{"compound": "orthorhombic Al3As2Sb", "space_group": "Pmn2_1", "system": "(010) slab, 12.4 Å thick film", "method": "LDA", "EA [eV]": 4.43}